| Crystal | Symmetry | Method | Theoretical band gap with spin-orbit coupling [eV] |
|---|---|---|---|
| YPtAu | I4mm | DFT-r2SCAN | 0.00 |
| Ta2NiTe6 | C2/m | r2SCAN+rVV10 | 0.00 |